## (101) AuY3 surface (Pnma, orthorhombic)
DFT-r2SCAN results
surface formation energy: 1.11 J/m^2

## (001) Ga4ScV2 surface (I4/mmm, tetragonal)
DFT-r2SCAN results
surface formation energy: 1.65 J/m^2

## (100) A15 IrMo3 surface
DFT (LDA) results
surface formation energy: 3.30 J/m^2

## (111) P4Se5 surface (Pna2_1, orthorhombic)
r2SCAN+D4 results
surface formation energy: 0.16 J/m^2

## (010) GdLa2O3 surface (Immm, orthorhombic)
DFT-r2SCAN results
surface formation energy: 1.17 J/m^2

## (31-1) Mo2V7W2 surface (C2/m, monoclinic)
DFT-r2SCAN results
surface formation energy: 3.13 J/m^2

## Co3InN (Pm-3m), (310) surface
DFT-r2SCAN results
surface formation energy: 1.52 J/m^2

## (001) BiSr2 surface (I4/mmm, tetragonal)
r2SCAN+rVV10 results
surface formation energy: 0.52 J/m^2

## cubic LaTiO3 (Pm-3m), (100) surface
DFT-r2SCAN results
remark: perhaps lowered by a distortion
surface formation energy: 1.32 J/m^2

## (12-34) Ga2Sc3Zn surface (P-3m1, trigonal)
DFT-r2SCAN results
surface formation energy: 1.43 J/m^2

## (211) B3Ca4LiN6 surface (Im-3m, cubic)
DFT-r2SCAN results
remark: may be polar
surface formation energy: 1.47 J/m^2

## (210) GeOs surface (P2_13, cubic)
DFT-r2SCAN results
surface formation energy: 1.88 J/m^2